r2SCAN meta-GGA predicts that La2Pb5Sn3 (space group Cmmm) has an incompressibility of 48 GPa.